First-principles data

r2SCAN+D3(BJ) run on ordered In₀.₂Ga₀.₄Al₀.₄P(100) surface in I4̄m2, 3.9 Å slab (remark: doubtful: it includes the strain energy of another functional's geometry) finished: surface energy σ = 0.85 J m⁻²
M05 run on selenium monosulfide in P2₁2₁2₁ finished: theoretical largest energy gap near the Fermi level = 3.075 eV, theoretical gap between the highest occupied and lowest unoccupied levels = 3.075 eV